TiCoGe (titanium cobalt germanide) (P-62m), (0001)-plane biaxial strain: +1.2% / DFT-PBEsol / lattice constant a: 6.159 angstrom / length of lattice vector c: 3.667 angstrom / mass density: 7.420 g/cm³ / mean nearest-neighbour distance: 2.445 angstrom / shortest bond length from Ti to its first coordination sphere: 2.592 angstrom / d_max from Ti to its first coordination shell: 3.174 angstrom [measured: unstrained TiCoGe (Fe2P type, P-62m): a = 6.222, c = 3.728 Å]
Al6P2AsSb3 (P3m1) / mTASK / calculated Eg (direct): 1.845 eV
V3WAl2C2 (vanadium tungsten aluminum carbide) (P3m1) / DFT-r2SCAN / room-temperature resistivity: 20.3 μΩ·cm
Cu2B2SSe3 (C2) / DFT (LDA) / harmonic mean of the directional hole effective masses: 0.334 m_e